Computed values

Formula  Case  Theory  Remark  Segregation energy from its most stable form, off the lattice sites beside an empty Ni site, in bulk NiSi2 (negative if bound) (most stable site) [eV]
Ti substituting for Ni at the coincidence interface of Si-terminated NiSi2(111) with O-terminated α-quartz SiO2(0001)  interfacial solute density of one atom per 0.88 nm², 7:4 surface cells in coincidence at 19.1°, SiO₂ side strained by 2.4% and 2.4%  RPBE  not checked against measurements; an idealized interface, with no sites tried inside the SiO2; the partner has distorted; the two sides sheared, so it depends on the coverage  -1.41